DFT results

Be2SnPbSb4 (I-4) by PBEsol+D3(BJ) (remark: doubtful: it includes the strain energy of another functional's geometry) -> mixing energy relative to BeSnSb2 and BePbSb2 in the I-42d structure 0.581 meV/atom